DFT results

With LDA, we obtain for Ba2H3NO6 (P-62m) an electron band mass of 3.42 mₑ.

Calculations on GeBi₄Te₇ (No. 164) (+3% (0001) biaxial strain, out-of-plane dimension fixed) with rev-vdW-DF2 yield an electron band mass of 0.12 mₑ. In the lab, GeBi4Te7 (P-3m1) shows an electron mass of 0.27 m_e (conductivity mass, strongly degenerate n-type, reflectivity).